DFT results

V_Si near the fully strained Si0.75Ge0.25/Si(001) heterointerface, 0.7 Å into the Si from interface 1, at a site bonded to 4 Si, Fermi level at the VBM of Si0.75Ge0.25, against Si by r2SCAN (remark: one site in one model; a nearby site is lower; a lower state of another sort isn't counted; not checked against measurements) => formation energy of the defect with charge q = +2 4.37 eV, formation energy of the defect with charge q = +1 4.09 eV, formation energy of the defect with charge q = 0 3.92 eV, formation energy of the defect with charge q = -1 4.19 eV
the gas-phase dissociative ionization e⁻ + Cu(acac)(C2H4) → Cu(C2H4)⁺ + acac + 2 e⁻, acac: acetylacetonato by B2GP-PLYP-D3(BJ)//ωB97X-D3(BJ) (remark: not checked against measurements) => thermodynamic energy threshold E_thr at 0 K 10.89 eV
the reaction CH2C(O)CHC(CH)O* + O* → CH2C(O)CHC(C)O* + OH* on Ru(0001) by harmonic transition-state theory on optB88-vdW//rev-vdW-DF2 (remark: the same calculation in rev-vdW-DF2 missed its lab check on barriers) => log10 k_fwd (s⁻¹ per site, unit coverages) at 200 °C -2.2, log10 k_fwd (s⁻¹ per site, unit coverages) at 300 °C 0.6, log10 k_fwd (s⁻¹ per site, unit coverages) at 400 °C 2.5, log10 k_b (s⁻¹ per site, unit coverages) at 300 °C 4.9
a-SiO2 with an OH site density of 4.1 sites/nm², reaction [C5H15N2Si]* + Ru(tmm)(CO)3 → [C5H15N2Si]Ru(tmm)(CO)2* + CO (Ru(tmm)(CO)3 = tricarbonyl(trimethylenemethane)ruthenium) at a full inhibitor layer of tris(dimethylamino)(methyl)silane (bound by SiMe(NMe2)3 + H* → SiC5H15N2* + C2H7N; 1.4 per nm²), less one molecule per cell,, 1.45 nm² cell by optB88-vdW//r²SCAN+rVV10 (remark: not checked against measurements; one patch of a glass that a learned potential made; the slab has a lower form) => ΔE_rxn (separated reactants → adsorbed products) 0.56 eV, reaction energy between isolated reactants and isolated products 0.91 eV
the gas-phase ion-pair formation e⁻ + W(tBu)Cl5 → WCl5⁻ + tBu⁺ + e⁻ by ωB97M-V//ωB97X-D3(BJ) (remark: not checked against measurements; far from the other functionals) => thermodynamic energy threshold E_thr at 0 K 3.50 eV
a free-standing (001) film of 6 cation layers cut from tetragonal (P42/nmc) ZrO2, indexed on a 3.6 × 3.6 × 5.2 Å cell, with 4 H2O taken up on each face per 26 Å² cell by LDA on r²SCAN+rVV10 geometries (remark: the same calculation in r2SCAN+rVV10 missed its lab check; it may have no barrier to the lower form; only metastable) => E_surf (mean of both faces, relative to the crystal and free H2O at 0 K) -1.77 J/m², ΔE_ads per H2O vs. the bare slab (exothermic if negative) -1.383 eV
amorphous InGaZnO4 (cooled at 270 K/ps), O atom (bonded to 3 In and 1 Zn at 2.07 to 2.17 Å), defect-free, quenched sample 5 by r2SCAN (remark: such values missed their lab check; a learned potential made the glass) => ¹⁷O QCC (C_Q) 1.60 MHz, EFG tensor asymmetry 0.71
reaction Al(MeCp)I2* → Al(MeCp)I* + I* on Al/Sc-terminated Al3Sc(111) by harmonic transition-state theory on optB88-vdW//rev-vdW-DF2 (remark: the same calculation in rev-vdW-DF2 missed its lab check on barriers) => 200 °C forward rate constant, log10(k/s⁻¹) 11.3, 300 °C forward rate constant, log10(k/s⁻¹) 11.5, 400 °C forward rate constant, log10(k/s⁻¹) 11.6, log10 of the reaction probability per gas-surface collision at 300 °C 0.0
AlCl3 on Ir(111) with one fcc-hollow O per four surface Ir atoms in a (2×2) arrangement, coverage 0.98 per nm², intact by rev-vdW-DF2 => min. d(Al–O), adsorbate Al to surface O 1.81 Å
gaseous Zn(dmae)2, name: bis(2-dimethylaminoethoxo)zinc by ωB97M-V without VV10//ωB97X-D3(BJ) (remark: not checked against measurements) => static electronic polarizability (α_xx + α_yy + α_zz)/3 21.4 Å^3
ClGa4La3 (I4/mcm), r2SCAN structure by LAK => ρλ along the a axis at constant λ 41.1 ×10⁻¹⁶ Ω m², ρ₀λ product along c (constant mean free path approximation) 29.1 ×10⁻¹⁶ Ω m², ratio λ/⟨σ⟩ of mean free path to direction-averaged conductivity (constant λ) 36.2 ×10⁻¹⁶ Ω m²
Ga2LiPt (Fm-3m) by RPBE + Boltzmann transport (remark: the same calculation in r2SCAN missed its lab check) => carrier mean free path of the electrons at 295 K, as the ρλ product over the electron-phonon resistivity 10.3 nm, current-weighted average mean free path of electrons at 295 K 10.8 nm
Mo(C2H5)F3 adsorbed on Mo(110) by rev-vdW-DF2 => q_ads (Bader) -1.31 e, work function shift on adsorption at 1 adsorbate per 1.12 nm² -0.33 eV, highest harmonic wavenumber of the adsorbate 2985 cm-1
a-In-Ga-Zn-O (In:Ga:Zn = 2:3:1) containing an O_i defect, at a site where it rests at charge 0 as a peroxide ion, with O bonded to In at 2.11 Å, In at 2.17 Å, and O bonded to In at 2.12 Å, In at 2.12 Å by DD-PBE0 (remark: a learned potential made the glass; not checked against measurements, and a related check on crystals missed; a single hole may be bound too weakly; one site in one model; a lower form of another sort isn't counted) => U_eff -0.65 eV
carbon (Fd-3m), point defect H_C, charge -1, 2 unpaired electrons, H relaxed off the site, no free-carrier scattering, 1e20 defects/cm³, 300 K, relaxation-time approximation by HSE06 (partly with r²SCAN force constants) + T-matrix and Boltzmann transport (remark: the same calculation in r2SCAN missed its lab check on dopants that give free carriers; leaves out scattering by the defect's spin or reorientation; from a small supercell, whose images affect the defect strongly) => frequency up to which the spectral thermal conductivity integrates to 50% of κ_lat 6.2 THz, phonon mean free path at 50% cumulative thermal conductivity 1400 nm
Ir on Ta's site in amorphous TaC, mean over sites by r2SCAN (remark: not checked against measurements; a learned potential made the glass; some hops differ from the host atom's; some hops don't start from their lowest state; sites were chosen for an easy hop of the host's atom) => defect-pair binding energy with a neighbouring V_Ta (positive: attractive, negative: repulsive) -0.23 eV, ΔQ relative to Ta self-diffusion (ΔE_m − E_b, vacancy mechanism, E_b > 0 for attraction) -0.53 eV